crystal, symmetry, case, lab value, method, remark, ionization potential [eV]
Sn2GeSe6, #162, "two-dimensional structure, 1 layer", -, rev-vdW-DF2, -, 6.1
2H-SiGe (10-10), -, "13.6 Å film, hydrogen-capped", -, DFT (LDA), -, 4.4
chalcopyrite copper gallium diselenide (110), -, 5.9 Å film, -, DFT-HSE06, -, 6.0
GeSb2Se2Te2, -, two-dimensional structure, -, rVV10, doubtful, 5.9
Ge3C (11-20), #160, 7.3 Å film, -, DFT-PBE, -, 4.2
Ga2AlAs2Sb, P3m1, "(11-20) surface, 8.3 Å film", -, DFT-r2SCAN, -, 5.2
Sr2GaSbO6, I4/m, "(100) surface, 8.3 Å film", -, DFT-PBEsol, -, 6.0
Mo3WP4Br4, -, two-dimensional structure, -, PW91, doubtful, 3.5
BiSb3Se3Te3, -, two-dimensional structure, -, DFT-PBEsol, doubtful, 5.5
MgTe, -, "(10-10) film, about 7 Å thick, with S for the outermost Te", -, DFT-r2SCAN, -, 5.6
rocksalt potassium chloride (001), -, 9.3 Å film, KCl (Fm-3m): ionisation energy 8.72 eV (photoelectric threshold), PBE+D3(BJ), -, 6.2
ScGa3C3 (11-20), #187, 6.9 Å film, -, DFT (LDA), -, 4.0
Ag2TaNbO6 (11-20), #148, 5.5 Å film, -, DFT-PBEsol, -, 5.7
PbO (lead(II) oxide), #129, "two-dimensional structure, 4 layers", -, DFT-r2SCAN, -, 4.3
wurtzite AlN, P63mc, "(10-10) surface, 5.4 Å film", "AlN (P63mc): ionisation energy 9.5 eV (air-exposed epitaxial film, unchanged after sputter and anneal, synchrotron ARUPS)", DFT (LDA), -, 5.9
ScSbTe3, #10, "two-dimensional structure, 1 layer", -, DFT (LDA), -, 5.4
ScIn2N3 (100), #36, 5.3 Å film, -, DFT (LDA), -, 5.4
wurtzite cadmium sulfide (11-20), -, 4.1 Å film, CdS (P63mc): ionisation energy 7.21 eV, DFT-PBEsol, -, 6.1
MgCdCl4, -, two-dimensional structure, -, HSE03, -, 8.7
rutile HfO2, P42/mnm, "(001) surface, 8.1 Å film", -, DFT-PBE, -, 5.2
CdI2-type H2ZnO2, -, "two-dimensional structure, 3 layers", -, PBEsol+D3(BJ)+U, -, 4.0
phenacite-type germanium nitride (0001), -, 7.8 Å film, -, PBE+D3, -, 5.7
PbCd2S3 (100), #44, 8.4 Å film, -, DFT-PBE, -, 5.0
TiSi3C4 (11-20), #156, 7.8 Å film, -, DFT-PBEsol, -, 4.8
PbSO3 (lead sulfite), #11, "(010) surface plane, 5.4 Å film", -, DFT-r2SCAN, -, 6.4
Bi3Sb2AsSe3Te6, -, two-dimensional structure, -, revTPSS, doubtful, 5.6
In2GaSbAs2, P3m1, "(11-20) surface, 4.4 Å film", -, DFT (LDA), -, 5.2
ScAl3N4 (010), #8, 4.8 Å film, -, DFT-PBEsol, -, 4.9
Zn4SSeTe2 (010), #8, 6.3 Å film, -, DFT-PBE, -, 5.5
hafnon (hafnium silicate), -, "(110) surface plane, 4.7 Å film", -, DFT-PBE, -, 7.8
In2TeSe, Cm, "sheet, 2 layers", -, PBE+D3(BJ), doubtful, 5.2
SnGeS2, #26, "two-dimensional structure, 4 layers", -, rev-vdW-DF2, doubtful, 3.7